Q: What does LDA give for the (11-20) surface of SnC (space group P3m1) (7.2 Å film)?
A: The vacuum work function is 4.54 eV.